Calculated properties

* PrBi7Ti6O24 in P1: HSE06 with spin-orbit coupling where it matters, over all directions (remark: without spin-orbit coupling) electron effective mass m* 1.30 mₑ
* HfSiTe4 in Cmc21: r2SCAN, over all directions electron effective mass m* 0.44 mₑ
* kesterite Ag2ZnGeS4: r2SCAN, without spin-orbit coupling, over all directions electron effective mass m* 0.20 mₑ
* scheelite ThGeO4: r2SCAN, without spin-orbit coupling, over all directions electron effective mass m* 0.76 mₑ
* Mg2GeSiN4 in Pmn21: HSE06 with spin-orbit coupling where it matters, over all directions electron effective mass m* 0.32 mₑ
* barium hafnium tantalum oxide (Ba3HfTa4O15) in P4/mbm: r2SCAN+rVV10, without spin-orbit coupling, over all directions electron effective mass m* 0.94 mₑ
* BaAgTeF in P4/nmm: r2SCAN+rVV10, without spin-orbit coupling, over all directions electron effective mass m* 0.33 mₑ
* Bi3SbO7 in P-1: r2SCAN, without spin-orbit coupling, over all directions electron effective mass m* 0.86 mₑ